DFT results

Within the study of a defect in HSE06 (in r²SCAN's lattice, along one configuration coordinate), a Co$_{\mathrm{Zn}}$ center in zinc oxide ZnO is found to have a width of the defect's emission band at half its height, at 300 K, by HSE06 of 0.66 eV and a defect's Huang-Rhys factor, by HSE06 of 12.5.